DFT results

ScRuN (Pmma, orthorhombic); a learned potential, harmonic, on a structure that the potential relaxed and DFT didn't; lowest Γ-point optical phonon frequency from a machine-learned potential (negative if imaginary) 33 cm-1; ω<sub>max</sub>(Γ) (MLIP, no LO-TO splitting) 662 cm-1; lowest vibrational wavenumber among modes that double the unit cell (machine-learned force field, negative when imaginary) 15 cm-1; frequency of the most unstable phonon mode with a machine-learned interatomic potential (negative, or 0 if all modes are stable) 0 cm-1; highest phonon wavenumber calculated with a machine-learning force field 693 cm-1; average phonon frequency from a machine-learning interatomic potential 325 cm-1
BaTi<sub>3</sub>N<sub>4</sub> (P4/nmm, tetragonal); r2SCAN; formation energy -1.59 eV per atom